DFT results

1. the gas-phase reaction Ti(NMe2)3(OMe) → TiH(NMe2)3 + HCHO: ωB97M-V//PBE0-D3(BJ) (remark: not checked against measurements) molar enthalpy of reaction, Δ_rH_m, at 298 K 238.9 kJ/mol, Gibbs free energy of reaction at 298 K and 1 bar 200 kJ/mol, Gibbs free energy of reaction at 500 K and 1 bar 170 kJ/mol, Gibbs free energy of reaction at 700 K and 1 bar 139 kJ/mol
2. alpha-ThSi2-type SrSi$_{2}$, relaxed using the r2SCAN functional: r2SCAN with spin–orbit coupling specific Sharvin conductance, (001) plane 0.225 ×10¹⁵ S/m², specific Sharvin conductance, (100) plane 0.314 ×10¹⁵ S/m², specific Sharvin conductance, (110) plane 0.349 ×10¹⁵ S/m², specific Sharvin conductance, (101) plane 0.309 ×10¹⁵ S/m², specific Sharvin conductance, (111) plane 0.345 ×10¹⁵ S/m²